Simulation summary

hexagonal Mn6SiGe2 [P-62m, no. 189] by PBEsol => aggregate shear-wave velocity VS 2.785 km s⁻¹, θD from the mean sound velocity 394.5 K
orthorhombic In4PNSb2 [Amm2, no. 38] by HSE06 => aggregate shear-wave velocity VS 1.971 km s⁻¹, θD from the mean sound velocity 219.7 K
tetragonal Ga5In2N7 [I-4m2, no. 119] by PBEsol => aggregate shear-wave velocity VS 3.631 km s⁻¹, θD from the mean sound velocity 520.0 K
monoclinic Sn2CoFeSi2 [C2, no. 5] by HSE06 => aggregate shear-wave velocity VS 3.280 km s⁻¹, θD from the mean sound velocity 443.2 K
orthorhombic Al6P3As2Sb [Pmm2, no. 25] by PBEsol => aggregate shear-wave velocity VS 3.508 km s⁻¹, θD from the mean sound velocity 411.8 K
rhombohedral CoFe5Te6 [R-3, no. 148] by PET-OMat-S (machine-learned potential) => aggregate shear-wave velocity VS 1.919 km s⁻¹, θD from the mean sound velocity 235.9 K
orthorhombic AlIrRhTa [Pmmm, no. 47] by PBEsol => aggregate shear-wave velocity VS 2.375 km s⁻¹, θD from the mean sound velocity 324.4 K
monoclinic CdZn5S4Te2 [Cm, no. 8] by PBEsol => aggregate shear-wave velocity VS 2.317 km s⁻¹, θD from the mean sound velocity 272.9 K
HfZrGe2O8 [Cm] by PBEsol => aggregate shear-wave velocity VS 3.137 km s⁻¹, θD from the mean sound velocity 455.5 K
monoclinic ScPS2Se2 [C2, no. 5] by LDA => aggregate shear-wave velocity VS 2.293 km s⁻¹, θD from the mean sound velocity 267.6 K
Tl2Li3I5 [C2/m] by PBEsol => aggregate shear-wave velocity VS 1.148 km s⁻¹, θD from the mean sound velocity 119.9 K
orthorhombic Cu2ZrSiGe [Cmcm, no. 63] by MACE-MPA-0 (machine-learned potential) => aggregate shear-wave velocity VS 2.882 km s⁻¹, θD from the mean sound velocity 389.6 K
AlInN2 [P-4m2] by r²SCAN => aggregate shear-wave velocity VS 3.933 km s⁻¹, θD from the mean sound velocity 558.4 K
monoclinic Ga2InBSb4 [Pm, no. 6] by PBEsol => aggregate shear-wave velocity VS 2.280 km s⁻¹, θD from the mean sound velocity 251.6 K
tetragonal RuCr3Ta4N4 [I4mm, no. 107] by PBEsol => aggregate shear-wave velocity VS 3.722 km s⁻¹, θD from the mean sound velocity 552.9 K
Cd6TeSe5 [Cm] by bond-order (force field) => aggregate shear-wave velocity VS 1.822 km s⁻¹, θD from the mean sound velocity 199.0 K
tetragonal MnCuYGe2 [I-4m2, no. 119] by PBEsol => aggregate shear-wave velocity VS 2.826 km s⁻¹, θD from the mean sound velocity 367.3 K
monoclinic Ga4Se5S [Cm, no. 8] by PET-MAD-S 1.6 (machine-learned potential) => aggregate shear-wave velocity VS 1.873 km s⁻¹, θD from the mean sound velocity 205.4 K
monoclinic ZnHgCd2Te4 [Pm, no. 6] by PET-OMat-S (machine-learned potential) => aggregate shear-wave velocity VS 1.544 km s⁻¹, θD from the mean sound velocity 157.8 K
orthorhombic BiCd2NaKAs [Imm2, no. 44] by PBEsol => aggregate shear-wave velocity VS 1.415 km s⁻¹, θD from the mean sound velocity 154.2 K
monoclinic Al3Hf6CN2 [C2/m, no. 12] by PET-OMat-S (machine-learned potential) => aggregate shear-wave velocity VS 2.781 km s⁻¹, θD from the mean sound velocity 364.2 K
TiMoPt6 [P4/mmm] by PBEsol => aggregate shear-wave velocity VS 2.476 km s⁻¹, θD from the mean sound velocity 335.1 K
monoclinic In2SrBa2As2P2 [Cm, no. 8] by PET-MAD-S 1.6 (machine-learned potential) => aggregate shear-wave velocity VS 2.111 km s⁻¹, θD from the mean sound velocity 226.8 K
FeSn4 [I4/mmm] by r²SCAN => aggregate shear-wave velocity VS 2.558 km s⁻¹, θD from the mean sound velocity 297.4 K
Ag2HgSiS4 [Pmn21] by PBEsol => aggregate shear-wave velocity VS 1.792 km s⁻¹, θD from the mean sound velocity 216.1 K
Ag2AsPN4 [I-4] by optB88-vdW => aggregate shear-wave velocity VS 2.989 km s⁻¹, θD from the mean sound velocity 431.7 K
monoclinic In2CdGeSb3As [Cm, no. 8] by PET-OMat-S+D3(BJ) (machine-learned potential) => aggregate shear-wave velocity VS 1.876 km s⁻¹, θD from the mean sound velocity 197.6 K
triclinic Bi3LaSc4O12 [P1, no. 1] by r²SCAN => aggregate shear-wave velocity VS 3.069 km s⁻¹, θD from the mean sound velocity 424.2 K
orthorhombic Al3InP2Sb2 [Cmm2, no. 35] by PBEsol => aggregate shear-wave velocity VS 2.823 km s⁻¹, θD from the mean sound velocity 317.8 K
triclinic SnHg2GeAsP3 [P1, no. 1] by PBEsol => aggregate shear-wave velocity VS 2.202 km s⁻¹, θD from the mean sound velocity 252.9 K
orthorhombic V2AlGa3Fe6 [Immm, no. 71] by MACE-MPA-0 (machine-learned potential) => aggregate shear-wave velocity VS 3.476 km s⁻¹, θD from the mean sound velocity 503.4 K
orthorhombic Ca6PdSb2Au3 [Immm, no. 71] by MACE-MPA-0 (machine-learned potential) => aggregate shear-wave velocity VS 1.774 km s⁻¹, θD from the mean sound velocity 199.7 K